Calculated properties

1. TaCo in P4/mmm: RPA@r2SCAN enthalpy of formation -0.05 eV per atom
2. Rh4NiPtAl6 in P4/mmm: PET-OMat-S (machine-learned potential) bulk modulus B 182 GPa
3. NiAlF6 in R-3: PET-OMat-S (machine-learned potential) bulk modulus B 50 GPa
4. MgIn2SeSTe2 in Cm: r2SCAN cell volume per atom 31.7 Å^3/atom